Simulation summary

tetragonal TiVGe (P4/nmm, tetragonal); MVS; calculated E_gap 0.0 eV
triclinic HgPF6Br (P1, triclinic), nanosheet, thickness of 2 layers; GLLB-SC; calculated E_gap 1.5 eV